tetragonal SiS2 (I-42d), +2.25% uniaxial strain along [110] | DFT (PBEsol) | calculated VBM–CBM gap: 3.00 eV
ordered Mg0.5Cd0.5Al2O4 (F-43m) | MACE-MPA-0 (machine-learned potential) | E_form: -2.83 eV/atom